First-principles data

We ran DFT-r2SCAN on Li2PbSi [F-43m] and found that its density is 5.064 g/cm^3, its average distance from each atom to its closest neighbor is 2.983 Å, its lattice parameter a is 6.888 Å and its average of the 8 shortest interatomic distances from the Pb site is 2.983 Å.
We ran DFT-r2SCAN on Au5Ag3Nb4 [I4mm, #107] and found that its density is 13.24 g/cm^3, its average distance from each atom to its closest neighbor is 2.843 Å, its lattice parameter a is 4.020 Å, its length of lattice vector c is 26.06 Å and its average of the 12 shortest interatomic distances from the Nb site is 2.937 Å.
We ran DFT-PBEsol on Bi6Se5 [C2/m, #12] and found that its density is 8.920 g/cm^3, its average distance from each atom to its closest neighbor is 2.959 Å, its lattice parameter a is 7.203 Å, its unit-cell parameter b is 12.57 Å, its length of lattice vector c is 7.198 Å and its lattice angle β of the conventional cell is 109.6 degrees.
When Hf2Cr [C2/m] is calculated with DFT-PBEsol, the density is 12.70 g/cm^3, the average distance from each atom to its closest neighbor is 2.537 Å, the lattice parameter a is 9.780 Å, the unit-cell parameter b is 4.587 Å, the length of lattice vector c is 5.735 Å and the lattice angle β of the conventional cell is 123.8 degrees.
We ran DFT-r2SCAN on W4TiSi3C8 [P3m1, #156] and found that its density is 8.354 g/cm^3, its average distance from each atom to its closest neighbor is 1.951 Å, its lattice parameter a is 3.141 Å, its length of lattice vector c is 22.42 Å and its average of the 4 shortest interatomic distances from the Ti site is 2.016 Å.
We ran r2SCAN+rVV10 on Pt3SnTiSe10 [P3m1, #156] and found that its density is 7.607 g/cm^3, its average distance from each atom to its closest neighbor is 2.561 Å, its lattice parameter a is 3.718 Å, its length of lattice vector c is 28.10 Å and its average of the 6 shortest interatomic distances from the Ti site is 2.592 Å.
We ran DFT-r2SCAN on LiKSeO4 [I-4m2, #119] and found that its density is 1.919 g/cm^3, its average distance from each atom to its closest neighbor is 1.837 Å, its lattice parameter a is 6.588 Å and its length of lattice vector c is 22.61 Å.
We ran DFT-r2SCAN on Fe2TiLaGe2 [P-3m1, #164] and found that its density is 7.146 g/cm^3, its average distance from each atom to its closest neighbor is 2.523 Å, its lattice parameter a is 4.093 Å, its length of lattice vector c is 7.107 Å and its average of the 7 shortest interatomic distances from the Fe site is 2.467 Å.
When Be2SnPbBi4 [I-4] is calculated with DFT-r2SCAN, the density is 7.773 g/cm^3, the average distance from each atom to its closest neighbor is 2.643 Å, the lattice parameter a is 6.289 Å, the length of lattice vector c is 12.75 Å and the average of the 2 shortest interatomic distances from the Bi site is 2.539 Å.
When layered lithium chromite [R-3m, #166] (AFM, alternating (10-11) planes) is calculated with DFT-PBEsol, the density is 4.453 g/cm^3 and the average distance from each atom to its closest neighbor is 2.002 Å.
We ran DFT-HSE06 on TaPb2ScO6 [I4/m, #87] (at a pressure of 6 GPa) and found that its density is 9.474 g/cm^3, its average distance from each atom to its closest neighbor is 2.111 Å and its shortest Pb–X distance (X any atom) is 2.604 Å.
We ran DFT-r2SCAN on Cs3TiF6 [I4/mmm] and found that its density is 4.251 g/cm^3, its average distance from each atom to its closest neighbor is 2.262 Å, its lattice parameter a is 6.568 Å, its length of lattice vector c is 10.15 Å and its average of the 6 shortest interatomic distances from the Ti site is 1.989 Å.